DFT results

| Crystal | Symmetry | System | Functional | Remark | Result |
|---|---|---|---|---|---|
| ordered Hf₀.₅Zr₀.₅O₂ | Pc | point defect S_O, at an O site coordinated by 2 Hf and 1 Zr (mean distance 2.11 Å), magnetic moment 1 μB in charge state +1 and 0 μB in charge state 0 | DD-r2SCAN | one charge is never the lowest (negative U); the host also self-traps holes; such barriers missed their lab check, and real ones can be far lower | Marcus capture barrier (hole capture at charge 0) 0.20 eV |
| monoclinic HfO2 | P21/c | C on O's site next to Si on Hf's site, on the O site with 4 Hf neighbours at a mean 2.20 Å, net spin 1 μB at charge -1 and 0 μB at charge -2 | DD-r2SCAN | one charge is never the lowest (negative U); the host also self-traps holes; such barriers missed their lab check, and real ones can be far lower | Marcus capture barrier (hole capture at charge -2) 1.79 eV |
| 4H-silicon carbide | - | P_C–V_C, hk configuration on the C sublattice, M = 1 μB (q = +2) and 0 μB (q = +1), metastable geometry in the +2 charge state | r2SCAN | such barriers missed their lab check, and real ones can be far lower | Marcus capture barrier (electron capture at charge +2) 0.86 eV; classical capture barrier from the configuration-coordinate curves (hole capture at charge +1) 0.01 eV; Marcus capture barrier (hole capture at charge +1) 0.01 eV |
| alpha-quartz silica | P3₂21 | C_O–V_O, net spin moment: 1 μB for charge +3, 0 μB for charge +2, metastable defect configuration for charge +2 | DD-r2SCAN | one charge is never the lowest (negative U); a lower electronic state was found; the pair isn't bound at some charges; an unsure charge correction; one vibration describes it poorly; such barriers missed their lab check, and real ones can be far lower | Marcus capture barrier (electron capture at charge +3) 1.87 eV; classical capture barrier from the configuration-coordinate curves (hole capture at charge +2) 1.30 eV; Marcus capture barrier (hole capture at charge +2) 0.26 eV |
| wurtzite AlN | P63mc | C on N's site next to a vacancy of Al, net spin 1 μB at charge -1 and 0 μB at charge -2 | HSE06 | one charge is never the lowest (negative U); such barriers missed their lab check, and real ones can be far lower | Marcus capture barrier (electron capture at charge -1) 2.50 eV; Marcus capture barrier (hole capture at charge -2) 1.15 eV |
| silicon | - | Au_Si–Ga_Si, net magnetization 1 μB (q = +1), 2 μB (q = 0) | HISS | the spin is unsure; the carrier changes its orbital on the way; such barriers missed their lab check, and real ones can be far lower | Marcus capture barrier (hole capture at charge 0) 0.04 eV |
| monoclinic gallium oxide | - | Mg_Ga–V_Ga, first Ga site 4-coordinate by O, mean 1.84 Å, second Ga site 6-coordinate by O, mean 2.00 Å, spin-only moments 2 μB (charge -2) and 1 μB (charge -3), charge -2 in a higher-lying local minimum | HISS | the pair isn't bound at some charges; an unsure charge correction; the host also self-traps holes; its two charges lie on unlike sites; such barriers missed their lab check, and real ones can be far lower | Marcus capture barrier (hole capture at charge -3) 0.12 eV |
| hexagonal lanthanum oxide | - | point defect Cr_La, net magnetization 2 μB (q = +1), 3 μB (q = 0) | r2SCAN | such barriers missed their lab check, and real ones can be far lower | Marcus capture barrier (electron capture at charge +1) 0.02 eV |